Calculated properties

crystal, space group, case, theory, result
TaNbO5, P21/m, -, DFT-PBE, volume 14 Å³ per atom
GeZrSi2O8, I-4m2, -, DFT-PBE, volume 11 Å³ per atom
BiAgCl₄, -, "nanosheet, using the NaBiCl₄ cell parameters", DFT-PBEsol, electron affinity 4.7 eV
TaSe₄, P4/mcc, -, vdW-DF-C09, density of states within about 0.2 eV of the Fermi level 0.265 states/eV per atom